DFT results

tetragonal Au1 Br4 Cl2 Cs2 Cu1 [No. 139], -1% strain applied along the [100] axis; PBE0; calculated direct band gap 1.893 eV
keatite (silica), +2.4% shear deformation between [001] and [110]; GGA-PBEsol; average nearest-neighbor distance ⟨d$_{NN}$⟩ 1.616 Å; shortest Si–neighbor distance in the first coordination shell 1.612 Å; maximum first-shell bond length around silicon 1.628 Å
monoclinic La4 Pt1 S2 Se1 [No. 10]; r²SCAN; volume per atom 27.1 A^3/atom
tetragonal Na2 O4 P1 Tl1 [No. 121]; HSE; calculated bandgap energy 4.77 eV
tetragonal As2 La1 Ni1 [No. 129], -1% (001) biaxial strain; optB88-vdW; average DOS within approximately ±0.2 eV of the Fermi level 0.710 states/eV per atom
tetragonal Hf1 Mn1 Pd1 [No. 107]; r²SCAN; bulk modulus K 130 GPa
InTe [Fm-3m]; rMGGAC; average DOS within approximately ±0.2 eV of the Fermi level 0.494 states/eV per atom; ⟨v$_F$⟩ 8.654 10⁵ m/s
monoclinic Mn1 Se4 Sn1 [No. 10], AFM ↑↓↑↓; rVV10; average nearest-neighbor distance ⟨d$_{NN}$⟩ 2.570 Å